Simulation summary

Q: What does DFT (r2SCAN) give for Hf₃InN [#221]?
A: The crystal density is 12.58 g/cc, the average nearest-neighbor distance is 2.405 angstrom, the a-axis length is 4.443 angstrom and the average distance from the Hf site to its 2 nearest neighbors is 2.221 angstrom.

Task: estimate the hybrid DFT (HSE06) result for BaBi₂Al₂O₇ [#155] (-1.5% isotropic strain within the (0001) plane) (remark: without LO-TO splitting).
Answer: ω_max(Γ) 929 cm^-1

Task: estimate the TASK result for Mg4NbBiN6 [Cm].
Answer: conduction-band effective mass 0.71 m₀

Q: What does PET-OMAD-S (machine-learned potential) give for In₄Ga₃Sb₃As₄ [#160]?
A: The stiffness matrix element C44 is 21.21 GPa, the ν_VRH is 0.297, the estimated Vickers hardness (empirical correlation) is 3.486 GPa, the isotropic aggregate VP is 3.790 km s⁻¹, the polycrystalline shear wave velocity is 2.038 km s⁻¹ and the θD^el is 221.9 K.

Experiment gives Mo2C (phase not stated) a formation enthalpy of -11 kcal/mol (298 K, combustion calorimetry).
Q: What does DFT (PBEsol) give for dimolybdenum carbide (Mo₂C) [#164]?
A: The E_f is -0.14 eV/atom.

Q: What does DFT (r2SCAN) give for Ti2S3 [C2/m]?
A: The E_f is -1.63 eV/atom.

Task: estimate the hybrid DFT (HSE06) result for La₂Si₃ [#44].
Answer: E_f -0.71 eV/atom

Task: estimate the hybrid DFT (HSE06) result for Rb₂AuBr₃Cl [#38].
Answer: atomic volume 37.8 Å³/atom

Q: What does DFT (PBEsol) give for MgHg₂WN₄ [#121]?
A: The lowest zone-centre optic mode frequency (negative when imaginary) is 42.56 cm^-1.

Task: estimate the DFT (r2SCAN) result for LaNi2B2C [I4/mmm].
Answer: density of electronic states g(E) within roughly 0.2 eV on either side of the Fermi level 0.361 states/eV per atom

Q: What does hybrid DFT (HSE06) give for PbLaAgSeTe₂ [#63]?
A: The lowest zone-centre optic mode frequency (negative when imaginary) is -30.16 cm^-1.

Q: What does DFT (r2SCAN) give for LaYInZn [#216]?
A: The atomic volume is 27.0 Å³/atom.

Q: What does PET-OMAD-S (machine-learned potential) give for CaLiBi [#139] (lattice fixed to that of CaMgBi)?
A: The lowest zone-centre optic mode frequency (negative when imaginary) is 46.04 cm^-1.

Q: What does HISS+SOC give for PtIrSi [#129] (lattice fixed to that of PtNiSi)?
A: The density of electronic states g(E) within roughly 0.2 eV on either side of the Fermi level is 0.296 states/eV per atom.

Q: What does hybrid DFT (HSE06) give for KRuSe₂ [#160]?
A: The atomic volume is 22.8 Å³/atom.

As measured, unstrained TiIr (phase not stated) has a band gap of 0 eV (a metal, no gap).
Q: What does hybrid DFT (HSE06) give for TiIr [Cmcm] (on the lattice of VIr)?
A: The calculated band gap is 0.00 eV.

Task: estimate the DFT (r2SCAN) result for Sc₃AlB₈ [#191].
Answer: polycrystalline shear wave velocity 7.205 km s⁻¹ and θD^el 1107 K

Q: What does DFT (r2SCAN) give for La₃Y₂Ta₂O₁₂ [#8]?
A: The largest normal-mode wavenumber at the simulation cell's Brillouin-zone center is 740.1 cm^-1 and the ΔH_mix relative to La₅Ta₂O₁₂ (C2/m) and Y₅Ta₂O₁₂ (C2/m) is 26.16 meV/atom.

Task: estimate the DFT (PBEsol) result for Na₂SnTeO₆ [#148].
Answer: lowest zone-centre optic mode frequency (negative when imaginary) 66.07 cm^-1, orientationally averaged electronic relative permittivity εr,∞ 4.474 and static refractive index n(0) averaged over directions 2.115

Task: estimate the DFT (PBEsol) result for Sc2PdZn [Immm].
Answer: density of electronic states g(E) within roughly 0.4 eV on either side of the Fermi level 0.737 states/eV per atom

Q: What does DFT (r2SCAN) give for TaW₃Mo₄ [#25]?
A: The a-axis length is 5.032 angstrom, the lattice parameter b is 5.078 angstrom, the c-axis lattice parameter is 5.088 angstrom, the crystal density is 14.26 g/cc and the average nearest-neighbor distance is 2.601 angstrom.

Q: What does mBEEF give for TiTa₂Nb₅ [#139]?
A: The atomic volume is 17.3 Å³/atom.

Q: What does DFT (PBEsol) give for Mg2ScPd3 [P4/mmm]?
A: The E_f is -0.78 eV/atom.

Q: What does MN12-L give for Sr₂AlO₃H [#107] (+3% isotropic strain within the (110) plane)?
A: The calculated band gap is 3.97 eV.

Q: What does DFT (PBEsol) give for SrMgAsCl [#160] (remark: doubtful)?
A: The mh* (harmonic average over directions) is 0.417 m₀.

Q: What does DFT (LDA) give for ruthenium monosilicide (RuSi) [#129] (lattice fixed to that of PtSi)?
A: The density of electronic states g(E) within roughly 0.2 eV on either side of the Fermi level is 1.025 states/eV per atom, the average Fermi velocity is 2.265 10⁵ m/s and the maximum spin magnetic moment on a single atom is 0.000 μB.

Task: estimate the PET-MAD-S 1.6 (machine-learned potential) result for Zr2GeTiO8 [I-4].
Answer: atomic volume 10.6 Å³/atom

Task: estimate the MACE-MPA-0 (machine-learned potential) result for D022 vanadium trialuminide (biaxially strained by +1% in the (110) plane, cell otherwise fixed).
Answer: lowest zone-centre optic mode frequency (negative when imaginary) 186.0 cm^-1

Task: estimate the SCAN+rVV10 result for InSnSb [#156] (remark: doubtful: it includes the strain energy of another functional's geometry).
Answer: E_f -0.02 eV/atom

Task: estimate the DFT (LDA) result for NiAu2Zn [P4/mmm] (remark: doubtful: it includes the strain energy of another functional's geometry).
Answer: E_f -0.15 eV/atom

Q: What does DFT (PBEsol) give for B₇P₂As₃Sb₂ [#160]?
A: The lowest zone-centre optic mode frequency (negative when imaginary) is 64.52 cm^-1, the orientationally averaged electronic relative permittivity εr,∞ is 10.30, the orientation-averaged phonon thermal conductivity at room temperature is 161.0 W/m-K, the κ_lat ⊥ c at room temperature is 215.9 W/m-K, the κl,avg (300 K, no isotope scattering) is 181.5 W/m-K and the static refractive index n(0) averaged over directions is 3.209.

Task: estimate the hybrid DFT (HSE06) result for ScZnAlO₄ [#160] (uniaxial strain ε = -2.4% along [0001]).
Answer: calculated minimum direct energy gap 5.188 eV